DFT results

Ni55W45 (amorphous), spin-unpolarized, bonds defined by d ≤ r_cov(A) + r_cov(B) + 0.45 Å
functional: r2SCAN
remark: a learned potential made the glass
average number of Ni neighbors around Ni: 5.26
mean number of tungsten atoms coordinating each nickel atom: 6.31
mean number of nickel atoms coordinating each tungsten atom: 7.71
average number of W neighbors around W: 6.52